First-principles data

| Formula | Space group | Theory | Remark | Mean atomic volume [Å^3/atom] |
|---|---|---|---|---|
| Al3GaSe2S2 | Cm, monoclinic | r2SCAN+D3(BJ) | doubtful | 24.1 |
| Fe2NiW | P4/mmm, tetragonal | PBEsol | - | 11.4 |